cubic TiH (Fm-3m, cubic), neutral vacant H site, periodic cell with 54 atoms
functional: rSCAN
average DOS within approximately ±0.4 eV of the Fermi level: 0.778 states/eV per atom